freestanding (110)-oriented tetragonal Hf0.5Zr0.5O2 (P42/nmc) thin film with a thickness of 6 cation layers, indexed on a 3.6 × 3.6 × 5.2 Å cell, Hf and Zr in alternate planes, 1×2 cell, bare, held to its symmetry / r²SCAN+rVV10 (remark: not checked against measurements; keeps its phase only while its symmetry is held) / interlayer spacing between cation layers 1 and 2 (numbered from the surface, averaged over both faces): 2.449 Å / interlayer spacing between cation layers 2 and 3 (numbered from the surface, averaged over both faces): 2.591 Å / interlayer spacing between cation layers 3 and 4 (numbered from the surface, averaged over both faces): 2.526 Å
free-standing (100)-cut membrane of rutile-structured TiO2 (P42/mnm) comprising 6 cationic layers, 2×2 surface unit cell, area 54 Å², H2O adsorbed on both sides, 3 on each / r²SCAN+rVV10 (remark: not checked against measurements) / interlayer spacing between cation layers 1 and 2 (numbered from the surface, averaged over both faces): 2.261 Å / interlayer spacing between cation layers 2 and 3 (numbered from the surface, averaged over both faces): 2.330 Å / interlayer spacing between cation layers 3 and 4 (numbered from the surface, averaged over both faces): 2.273 Å
vacuum-separated ZrO2 (100) slab containing 6 cation layers and constructed from the monoclinic structure (space group P21/c), HF coverage of 2 per 28 Å² on each side / r²SCAN+rVV10 (remark: not checked against measurements) / interlayer spacing between cation layers 1 and 2 (numbered from the surface, averaged over both faces): 2.268 Å / interlayer spacing between cation layers 2 and 3 (numbered from the surface, averaged over both faces): 2.801 Å / interlayer spacing between cation layers 3 and 4 (numbered from the surface, averaged over both faces): 2.264 Å
suspended 5-cation-layer-thick membrane cut parallel to the (110) plane of polar orthorhombic HfO2 (Pmn2_1), indices in the a, b, c = 3.4, 5.1, 3.8 Å setting, adsorbate-free / r²SCAN+rVV10 (remark: not checked against measurements) / interlayer spacing between cation layers 1 and 2 (numbered from the surface, averaged over both faces): 2.804 Å / interlayer spacing between cation layers 2 and 3 (numbered from the surface, averaged over both faces): 2.841 Å